Computed values

Mg2SeTe (R3m) by PBEsol0 -> theoretical energy band gap 3.2 eV
Bi4SSe5 (C2/m) by DFT (PBEsol) -> lowest Γ-point phonon frequency excluding acoustic modes (imaginary reported as negative) -55.41 cm⁻¹
β-hafnium molybdate, under biaxial strain of -1% in the (001) plane by DD-r²SCANH+SOC -> theoretical energy band gap 5.3 eV
tetragonal strontium tungstate by DFT (PBEsol) -> C44 31.15 GPa, maximum phonon frequency at Γ (simulation cell) 912.0 cm⁻¹, Poisson's ratio (Voigt–Reuss–Hill average) 0.306, speed of sound (longitudinal, polycrystalline) 4.220 km/s, polycrystalline transverse sound velocity 2.230 km/s, elastic-constant Debye temperature T_D 304.5 K
TaOI3 (tantalum oxytriiodide) (C2/m) by rVV10 -> volume 31 Å³ per atom
Mg2ZnI6 (C2/m) by r²SCAN+D3(BJ) -> theoretical energy band gap 2.8 eV
ZrWS2Te2 (P3m1), at 2 GPa by DFT (r2SCAN) -> theoretical energy band gap 0.0 eV
LiNbIrGa (F-43m) by DFT (r2SCAN) -> CBM effective mass 0.30 m_0
Ag2Ni2AsP (P4mm) by DFT (PBEsol) -> Drude plasma energy ħω_p averaged over directions 5.334 eV, Drude plasma frequency for light polarized in the basal plane 5.668 eV, intraband plasma energy for polarisation parallel to the c axis 4.593 eV, direction-averaged resistivity scaling figure of merit (ρ_0λ) 8.684 10⁻¹⁶ Ω m², basal-plane ρλ 7.814 10⁻¹⁶ Ω m², ρ × λ parallel to the c axis 11.17 10⁻¹⁶ Ω m²
BiGaO3 (Cm) by DFT (LDA) -> direction-averaged hole mass m_h (harmonic mean) 0.817 m_0
Ca2P (R-3m) by rev-vdW-DF2 -> volume 34 Å³ per atom
Bi2Te3 (R3m) by r²SCAN+D3(BJ) -> formation energy from the elements -0.3 eV/atom; vs observed: Bi2Te3 (R-3m): formation enthalpy = -77.4 kJ/mol, or -0.16 eV/atom (298 K)
GeInSbSe (P3m1) by rev-vdW-DF2 -> formation energy from the elements -0.2 eV/atom
La2YSn (P4/mmm) by DFT (PBEsol) -> formation energy from the elements -0.5 eV/atom
SrCaMgP2 (Cmc2_1) by hybrid DFT (HSE06) -> direction-averaged hole mass m_h (harmonic mean) 0.481 m_0
Zr4In2CO (P-3m1) by DFT (r2SCAN) -> formation energy from the elements -1.2 eV/atom